First-principles data

Q: What does r²SCAN give for Sr3RhCu3 [C2/m]?
A: The avg. Bader charge (Sr) is 1.25 e, the avg. Bader charge (Rh) is -1.22 e and the avg. Bader charge (Cu) is -0.85 e.

Task: estimate the r²SCAN result for YAg3 [Pm-3n].
Answer: avg. Bader charge (Y) 1.70 e and avg. Bader charge (Ag) -0.57 e

Task: estimate the r²SCAN result for FeSi4As4 [P1].
Answer: avg. Bader charge (Fe) -0.05 e, avg. Bader charge (Si) 0.99 e and avg. Bader charge (As) -0.97 e

Q: What does r²SCAN+U give for NaFeP2O8 [P-1]?
A: The avg. Bader charge (Na) is 0.91 e, the avg. Bader charge (Fe) is 2.09 e, the avg. Bader charge (P) is 3.86 e and the avg. Bader charge (O) is -1.34 e.